## CoSn(SO4)2 (space group P-1)
r2SCAN+U results
remark: has imaginary modes
largest imaginary phonon frequency: -74 cm^-1
highest lattice vibrational frequency: 1247 cm^-1
highest zone-centre LO frequency: 1247 cm^-1

## NaCuZrS3 (space group Cmcm)
HSE06 with spin–orbit coupling results
intrinsic charge-carrier density (ni, 900 K): 3.1e+16 per cm³